First-principles data

| compound | space group | system | method | remark | result |
|---|---|---|---|---|---|
| CsNpCuS3 | Cmcm | +1% uniaxial strain along [010] | hybrid DFT (HSE06) | - | maximum site-projected spin moment 2.896 Bohr magnetons |
| NpO2F2 | R-3m, rhombohedral | - | BEEF-vdW | - | maximum site-projected spin moment 1.107 Bohr magnetons |
| Mn5SeTe4 | I-4m2, tetragonal | on the lattice of Cd5SeTe4 | TM | - | maximum site-projected spin moment 4.455 Bohr magnetons |
| CsCuF3 | P4/mbm, tetragonal | - | DFT (r2SCAN) | - | maximum site-projected spin moment 0.772 Bohr magnetons |
| Na2MnF6 | P-31m, trigonal | spins alternating (10-10) planes | r2SCAN+rVV10 | - | maximum site-projected spin moment 2.571 Bohr magnetons; energy difference ΔE with respect to the ferromagnetically initialised state -0.15 meV per Mn atom |
| Sr3CoPtO6 | R-3c | - | EV93 | - | maximum site-projected spin moment 2.540 Bohr magnetons |
| Mg2CrTaN4 | P2/m, monoclinic | +1.5% uniaxial strain along [100], other dimensions held | DFT (r2SCAN) | - | maximum site-projected spin moment 2.748 Bohr magnetons; ΔE vs. the undeformed cell 2.999 meV atom⁻¹; tension-positive uniaxial stress 6.672 GPa |
| MnPdP | Pmmn, orthorhombic | spins up-down-up-down | DFT (LDA) | - | maximum site-projected spin moment 0.013 Bohr magnetons |
| C8H20AsLiO4 | C2/c | at 6 GPa | rVV10 | doubtful: the result may have an error that comes from the set-up or the analysis | maximum site-projected spin moment 0.841 Bohr magnetons |
| LaCrCl2F4 | I4/mmm | - | hybrid DFT (HSE06) | - | maximum site-projected spin moment 2.573 Bohr magnetons |
| H4NiO2F2 | C2/m, monoclinic | - | LAK | - | maximum site-projected spin moment 1.768 Bohr magnetons; median optical transition energy 14.79 eV |
| CuNb2O6 | C2/m, monoclinic | - | DFT (r2SCAN) | not the ground state | maximum site-projected spin moment 0.699 Bohr magnetons |